Co2Cu3Ni2 in Imm2, No. 44, -1% uniaxial strain along [001]; DFT-r2SCAN; cell volume per atom: 11.0 Å^3/atom
Li2ZnBr2I2 in P1; DFT-PBEsol; cell volume per atom: 30.0 Å^3/atom